DFT results

SeO2 [P212121] / the Bethe-Salpeter equation (on r2SCAN's bands) / binding energy of the lowest singlet exciton by the Bethe-Salpeter equation 1.233 eV / height of the first bright exciton above the lowest singlet 106 meV / separation of the lowest singlet from the first that isn't dark 106 meV / total oscillator strength of the first bright exciton 2.58 per nm³ / best-polarised oscillator strength of the first bright exciton 7.7 per nm³ / height of the lowest singlet exciton above the lowest triplet 492.2 meV
Br3NaSe3Zr2 [#157] / the Bethe-Salpeter equation (on r2SCAN's bands) / binding energy of the lowest singlet exciton by the Bethe-Salpeter equation 0.677 eV / height of the first bright exciton above the lowest singlet 62 meV / height of the lowest singlet exciton above the lowest triplet 163.4 meV
PS4Sc [#12] / the Bethe-Salpeter equation (on r2SCAN's bands) / binding energy of the lowest singlet exciton by the Bethe-Salpeter equation 0.456 eV / height of the lowest singlet exciton above the lowest triplet 117.1 meV
O3-NaO2Sc [#166] / the Bethe-Salpeter equation (on r2SCAN's bands) / binding energy of the lowest singlet exciton by the Bethe-Salpeter equation 1.317 eV / separation of the first bright exciton from the lowest singlet 0.000 meV / total oscillator strength of the first bright exciton 1.51 per nm³ / best-polarised oscillator strength of the first bright exciton 2.3 per nm³ / height of the lowest singlet exciton above the lowest triplet 166.1 meV